NaSnN (P6₃mc) by r²SCAN+rVV10 → effective mass of holes in the a–b plane 2.6 m₀, hole effective mass along [001] 0.52 m₀
RhPt3 (I4/mmm) by r2SCAN meta-GGA → real part of the dielectric function at 633 nm -23, imaginary relative permittivity (2nk) at 633 nm 26
LaMgSb2 (P4/nmm) by r²SCAN+rVV10 → Mg quadrupolar coupling constant CQ (absolute value) 0.901 MHz, highest ν_NQR(Mg) 0.270 MHz
titanite-type NaFe(AsO₄)F by r²SCAN+U → K0 84 GPa